Simulation summary

a mean-field microkinetic model on r²SCAN+rVV10//rev-vdW-DF2 (worse than guessing on published processes) predicts that thermal ALD of TiSi2 on Si-terminated C54-TiSi2(111) from TiCpCl3, then SiH4, then H2 (doses: 10 Pa for 2 s then 100 Pa for 10 s then 100 Pa for 10 s, with 5 s purges) (remark: this model missed its lab check; the model has no sink for the precursor's carbon, so any that stays limits growth; saturation is unsure, as dense layers rebuild the surface; no growth of TiSi2, with solid SiC favoured; that may be false, as this functional puts deposition too far uphill) has a net growth per cycle (GPC) of Si at 100 °C of 0.00 atoms/nm², a net growth per cycle (GPC) of Ti at 100 °C of 0.00 atoms/nm², a net growth per cycle (GPC) of Si at 200 °C of 0.00 atoms/nm², a net growth per cycle (GPC) of Ti at 200 °C of 0.00 atoms/nm², a net growth per cycle (GPC) of Si at 400 °C of 0.023 atoms/nm² and a net growth per cycle (GPC) of Ti at 400 °C of 0.012 atoms/nm².
a mean-field microkinetic model on RPBE//rev-vdW-DF2 (worse than guessing on published processes) predicts that thermal TaSi2 ALD on TaSi2(10-12) with Si termination (TaCp(CO)4 precursor pulse, then Si2H6 co-reactant pulse) (doses: 10 Pa for 2 s then 100 Pa for 10 s, with 5 s purges) (remark: this model missed its lab check; the model has no sink for the precursor's carbon, so any that stays limits growth; saturation is unsure, as dense layers rebuild the surface; no growth of TaSi2; that may be false, as this functional puts deposition too far uphill) has a net growth per cycle (GPC) of Si at 100 °C of 0.00 atoms/nm², a net growth per cycle (GPC) of Ta at 100 °C of 0.00 atoms/nm², a net growth per cycle (GPC) of Si at 200 °C of 0.00 atoms/nm², a net growth per cycle (GPC) of Ta at 200 °C of 0.00 atoms/nm², a net growth per cycle (GPC) of Si at 300 °C of 0.00 atoms/nm² and a net growth per cycle (GPC) of Ta at 300 °C of 0.00 atoms/nm².